SiSn (space group F-43m), Ga substituting for Sn, 1 in 16 by r2SCAN (remark: doubtful) => substitution energy E_sub 0.0 eV
IrSbP (space group P21/c) by WC (remark: doubtful) => directional harmonic mean hole mass ⟨1/mh*⟩⁻¹ 0.295 mₑ
Sc4PtNi3 (11-20) surface (space group R-3m), 11.2 Å thick by HSE06 => computed VBM–CBM gap 0.0 eV
LaCuCoP2 (space group I-4m2) by MACE-MPA-0 (machine-learned potential) (remark: doubtful: it relaxed to a cell whose proportions differ from the given one's by over 8%) => formation energy per atom -0.8 eV/atom
Sc2In2S (space group R-3m) by PET-MAD-S 1.6 (machine-learned potential) => elastic constant C44 13.79 GPa, VRH Poisson's ratio 0.330, vL (polycrystal) 4.315 km s⁻¹, transverse sound velocity vt of the polycrystalline aggregate 2.173 km s⁻¹, Debye temperature (elastic) 257.6 K
silicon dioxide (001) surface (space group P21/c), 12.3 Å thick by PBEsol => E_surf 0.5 J/m² [measured: SiO2 (amorphous): mean surface energy = 0.259 J/m² (296 K, heat of solution)]
Mg8In3 (space group C2/m) by PBEsol => formation energy per atom -0.1 eV/atom
Y5CuTe4 (space group I4/m) by r2SCAN => unit-cell edge length a 9.648 Å, lattice constant c 6.114 Å
Cd2Hg2STe3 (space group R3m), (11-20) surface, 9.0 Å film by HSE06 => electron affinity 4.0 eV
WMo3Se8 (space group Imm2), W_Mo^0 defect (site 2 of 2), vs. pure elements, 24 atoms/cell by MACE-MPA-0 (machine-learned potential) (remark: doubtful: it includes the strain energy of another functional's geometry) => formation enthalpy 0.4 eV
MnCo6P4 (space group P-6m2) by PBEsol => K0 242 GPa
Zr3Rh2PdAlIn2 (space group Amm2) by r2SCAN => K0 138 GPa